Simulation summary

- La2PdCu3As4 [P-4m2]: r²SCAN unscreened plasma energy of free electrons 4.05 eV, least unscreened plasma energy over polarisations 2.07 eV, lowest plasmon 14.69 eV, sunlight absorbed by an opaque piece 47 %, daylight through a 10 nm film 23 %, width of hyperbolic range 0.00 eV
- CoRuP [P4/nmm]: r²SCAN unscreened plasma energy of free electrons 2.52 eV, least unscreened plasma energy over polarisations 2.43 eV, sunlight absorbed by an opaque piece 46 %, daylight through a 10 nm film 15 %, width of hyperbolic range 0.00 eV, mean interband ε2 from 800 to 2500 nm 22
- cubic HoHg [Pm-3m]: r²SCAN unscreened plasma energy of free electrons 4.92 eV, lowest plasmon 7.40 eV, sunlight absorbed by an opaque piece 45 %, daylight through a 10 nm film 27 %, mean interband ε2 from 800 to 2500 nm 16
- cubic ScTaRuIr [F-43m]: r²SCAN unscreened plasma energy of free electrons 4.85 eV, lowest plasmon 14.22 eV, sunlight absorbed by an opaque piece 46 %, daylight through a 10 nm film 25 %, mean interband ε2 from 800 to 2500 nm 27
- tetragonal LaZn11 [I41/amd]: r²SCAN unscreened plasma energy of free electrons 3.71 eV, least unscreened plasma energy over polarisations 3.52 eV, lowest plasmon 12.34 eV, plasmonic quality −ε1/ε2 at 633 nm 0.21, sunlight absorbed by an opaque piece 32 %, daylight through a 10 nm film 10 %
- trigonal ZrPt3Zn2 [P-3m1]: r²SCAN unscreened plasma energy of free electrons 4.90 eV, least unscreened plasma energy over polarisations 3.36 eV, lowest plasmon 13.30 eV, plasmonic quality −ε1/ε2 at 633 nm 0.33, sunlight absorbed by an opaque piece 36 %, daylight through a 10 nm film 31 %
- hexagonal Sc3Ni2In3 [P-62m]: r²SCAN unscreened plasma energy of free electrons 3.98 eV, least unscreened plasma energy over polarisations 2.90 eV, lowest plasmon 13.13 eV, plasmonic quality −ε1/ε2 at 633 nm 0.05, sunlight absorbed by an opaque piece 40 %, daylight through a 10 nm film 25 %
- tetragonal SrRuIrSi2 [I-4m2]: r²SCAN unscreened plasma energy of free electrons 3.96 eV, least unscreened plasma energy over polarisations 3.46 eV, lowest plasmon 15.96 eV, sunlight absorbed by an opaque piece 53 %, daylight through a 10 nm film 33 %, width of hyperbolic range 0.00 eV